First-principles data

Ti5CrN6 [C2/m]
functional: r2SCAN
Cr–N nearest-neighbor distance: 2.07 angstrom
Ti–N nearest-neighbor distance: 2.08 angstrom

ordered Hf0.5Zr0.375Ti0.125 [Pmm2]
functional: r2SCAN
Zr–Ti nearest-neighbor distance: 2.82 angstrom
minimum Zr–Zr interatomic distance: 2.87 angstrom
Hf–Ti nearest-neighbor distance: 2.88 angstrom
Hf–Zr nearest-neighbor distance: 2.98 angstrom

NiRhPt2 [P4/mmm]
functional: r2SCAN
Ni–Pt nearest-neighbor distance: 2.62 angstrom
minimum Rh–Rh interatomic distance: 2.72 angstrom

C15H13BrO5S [P-1]
functional: r²SCAN+rVV10
C–H nearest-neighbor distance: 1.08 angstrom
C–O nearest-neighbor distance: 1.22 angstrom
minimum C–C interatomic distance: 1.38 angstrom
O–S nearest-neighbor distance: 1.43 angstrom
C–Br nearest-neighbor distance: 1.89 angstrom

Al4FeLu2Ge2 [I4/mmm]
functional: r2SCAN
Fe–Al nearest-neighbor distance: 2.41 angstrom
Al–Ge nearest-neighbor distance: 2.81 angstrom
Lu–Ge nearest-neighbor distance: 2.87 angstrom

Na2AgBi [Cmcm]
functional: r²SCAN+rVV10
Ag–Bi nearest-neighbor distance: 2.79 angstrom
Na–Bi nearest-neighbor distance: 3.20 angstrom

Al5MnZr [P4/mmm]
functional: r2SCAN
Mn–Al nearest-neighbor distance: 2.47 angstrom
minimum Al–Al interatomic distance: 2.64 angstrom
Zr–Al nearest-neighbor distance: 2.92 angstrom

Ni5Rh4 [I4/mmm]
functional: r2SCAN
Ni–Rh nearest-neighbor distance: 2.52 angstrom
minimum Ni–Ni interatomic distance: 2.55 angstrom

BiKCl6 [P1]
functional: r²SCAN+rVV10
minimum Cl–Cl interatomic distance: 2.15 angstrom
Bi–Cl nearest-neighbor distance: 2.53 angstrom
K–Cl nearest-neighbor distance: 3.10 angstrom

PdIrZr4 [P4/mcc]
functional: r2SCAN
minimum Pd–Pd interatomic distance: 2.79 angstrom
Zr–Ir nearest-neighbor distance: 2.79 angstrom

Zn9ZrHf2 [R-3m]
functional: r2SCAN
minimum Zn–Zn interatomic distance: 2.52 angstrom
Hf–Zn nearest-neighbor distance: 2.93 angstrom
Zr–Zn nearest-neighbor distance: 2.98 angstrom

NiMg4Sr [Pmma]
functional: r2SCAN
Mg–Ni nearest-neighbor distance: 2.62 angstrom
Sr–Ni nearest-neighbor distance: 3.15 angstrom

AlLaBa2S5 [Cmc21]
functional: r²SCAN+rVV10
Al–S nearest-neighbor distance: 2.19 angstrom
La–S nearest-neighbor distance: 2.75 angstrom
Ba–S nearest-neighbor distance: 3.12 angstrom

K2PoTeO6 [Fm-3m]
functional: r2SCAN
Te–O nearest-neighbor distance: 1.93 angstrom
Po–O nearest-neighbor distance: 2.20 angstrom
K–O nearest-neighbor distance: 2.93 angstrom

Y4GeBiSe2 [P2/m]
functional: r²SCAN+rVV10
Y–Ge nearest-neighbor distance: 2.88 angstrom
Y–Se nearest-neighbor distance: 2.91 angstrom
Y–Bi nearest-neighbor distance: 3.02 angstrom

TlIBr4 [C2/c]
functional: r²SCAN+rVV10
I–Br nearest-neighbor distance: 2.70 angstrom
Tl–Br nearest-neighbor distance: 2.77 angstrom

Pd2RhTi3 [Pmmm]
functional: r2SCAN
Ti–Rh nearest-neighbor distance: 2.70 angstrom
minimum Ti–Ti interatomic distance: 2.70 angstrom
Ti–Pd nearest-neighbor distance: 2.74 angstrom

NiV2 [P42/mnm]
functional: r2SCAN
minimum V–V interatomic distance: 2.26 angstrom
minimum Ni–Ni interatomic distance: 2.39 angstrom

AgMn4Hf5 [P4/mmm]
functional: r2SCAN
Hf–Mn nearest-neighbor distance: 2.68 angstrom
Hf–Ag nearest-neighbor distance: 3.01 angstrom

Cd3CeCs2F12 [R-3m]
functional: r2SCAN
Ce–F nearest-neighbor distance: 2.16 angstrom
Cd–F nearest-neighbor distance: 2.18 angstrom
Cs–F nearest-neighbor distance: 3.07 angstrom

Tb2NdK3Te6 [C2/m]
functional: r²SCAN+rVV10
Tb–Te nearest-neighbor distance: 3.11 angstrom
Nd–Te nearest-neighbor distance: 3.17 angstrom
K–Te nearest-neighbor distance: 3.45 angstrom

CdSrLi2Cl6 [C2/c]
functional: r²SCAN+rVV10
Li–Cl nearest-neighbor distance: 2.34 angstrom
Cd–Cl nearest-neighbor distance: 2.57 angstrom
Sr–Cl nearest-neighbor distance: 2.82 angstrom

Bi2In5Te [Cm]
functional: r²SCAN+rVV10
In–Te nearest-neighbor distance: 3.04 angstrom
minimum In–In interatomic distance: 3.06 angstrom
In–Bi nearest-neighbor distance: 3.09 angstrom

C3H6N14O2 [P-1]
functional: r²SCAN+rVV10
H–N nearest-neighbor distance: 1.01 angstrom
H–O nearest-neighbor distance: 1.09 angstrom
minimum N–N interatomic distance: 1.27 angstrom
C–N nearest-neighbor distance: 1.30 angstrom
O–N nearest-neighbor distance: 1.30 angstrom